Sn2GeSi7 (space group R3m) by GFN1-xTB (tight binding) -> Voigt–Reuss–Hill shear modulus 28.84 GPa, VRH Young's modulus 76.20 GPa, C11 107.9 GPa, C12 46.59 GPa, C13 49.61 GPa, C33 135.1 GPa
Nb₃Si (space group Pm3̄m) by SevenNet-l3i5 (machine-learned potential) (remark: doubtful: the cell is unstable against strain in DFT) -> Voigt–Reuss–Hill shear modulus 13.61 GPa, VRH Young's modulus 39.82 GPa, C11 184.6 GPa, C12 175.5 GPa, C44 27.20 GPa, ν_VRH 0.463
Ga₂InP₃ (space group P6₃mc), fixed InGa₂As₃ cell by PET-OMat-S (machine-learned potential) -> Voigt–Reuss–Hill shear modulus 35.56 GPa, VRH Young's modulus 79.46 GPa, C11 83.74 GPa, C12 14.05 GPa, C13 4.43 GPa, C33 98.30 GPa
Y₂CO (space group R3̄m) by MACE-MPA-0 (machine-learned potential) -> Voigt–Reuss–Hill shear modulus 76.08 GPa, VRH Young's modulus 189.2 GPa, C11 251.9 GPa, C12 81.16 GPa, C13 58.73 GPa, C33 213.3 GPa
SnTi₅As₆ (space group C2/m) by SevenNet-0 (machine-learned potential) -> Voigt–Reuss–Hill shear modulus 38.69 GPa, VRH Young's modulus 102.9 GPa
LaBiO₃ (space group R3c), at 5 GPa by r2SCAN+rVV10 -> Voigt–Reuss–Hill shear modulus 22.40 GPa, VRH Young's modulus 62.77 GPa, C11 184.2 GPa, C12 150.9 GPa, C13 58.81 GPa
AlCo (space group Pm-3m), on the lattice of TiCo by PBEsol (remark: doubtful) -> Voigt–Reuss–Hill shear modulus 82.01 GPa, VRH Young's modulus 197.7 GPa, C11 190.1 GPa, ν_VRH 0.205, vL (polycrystal) 6.267 km/s, isotropic aggregate VS 3.816 km/s; vs measured: unstrained AlCo (B2, Pm-3m): Young's modulus = 294 GPa
InAsAl₂P₄ (space group P3m1) by GFN1-xTB (tight binding) -> Voigt–Reuss–Hill shear modulus 18.84 GPa, VRH Young's modulus 51.71 GPa, C11 98.65 GPa, C12 82.92 GPa, C13 33.27 GPa, C33 114.2 GPa